First-principles data

Calculations on three-coordinated Si defect (2 × Si, 1 × O neighbors) near the interface of Si(001) with HfO2 (0.4 Å into the Si from interface 1, the upper (001) face of Si against HfO2, total charge 0, reaction: Si-H + H2O → Si-OH + H2) with HSE06 (remark: one path at one site in one model; the reactants have a lower arrangement; the start differs between HSE06 and r2SCAN; not checked against measurements) yield an IS energy vs. isolated neutral passivated site + H2O(g) of 0.02 eV.
Calculations on Si• with Ge, O and Si back bonds near the interface of HfO2/SiO2 on Si0.5Ge0.5(001) coherently strained to Si (0.4 Å into the Si0.5Ge0.5 from interface 4, the lower (001) face of Si0.5Ge0.5 against SiO2, total charge 0, reaction: Si-H + H2O → Si-OH + H2) with HISS (remark: one path at one site in one model; the molecule starts bonded to another atom; not checked against measurements) yield an IS energy vs. isolated neutral passivated site + H2O(g) of -1.30 eV.
With r²SCAN+rVV10, we obtain for an undercoordinated C atom with three Si neighbours near the interface of 4H-SiC/SiO2 on the polar faces of the 4H-SiC (0.8 Å into the 4H-SiC from interface 2, the C face, (000-1), of 4H-SiC against SiO2, total charge 0, reaction: C-H + H2O → C-OH + H2) (remark: one path at one site in one model; not checked against measurements) an IS energy vs. isolated neutral passivated site + H2O(g) of -0.46 eV and a final-state energy relative to the isolated neutral passivated site and gas-phase H2O of 1.82 eV.
With r²SCAN+rVV10, we obtain for a threefold-coordinated Ge atom with one dangling bond and three Ge neighbours, near the interface between HfO2 and Ge(001) (0.7 Å into the Ge from interface 2, the lower (001) face of Ge against HfO2, total charge 0, reaction: Ge-H + H2O → Ge-OH + H2) (remark: one path at one site in one model; may include a change elsewhere in the stack; not checked against measurements) an IS energy vs. isolated neutral passivated site + H2O(g) of -0.60 eV, a saddle-point energy measured from the neutral passivated site and a gas-phase H2O molecule at infinite separation of 0.78 eV and a final-state energy relative to the isolated neutral passivated site and gas-phase H2O of -0.86 eV.